Computed values

Within r2SCAN+rVV10, rock-salt MgSe in Fm-3m is found to have a relative total energy of the zincblende (ZB) structure of 24 meV atom⁻¹.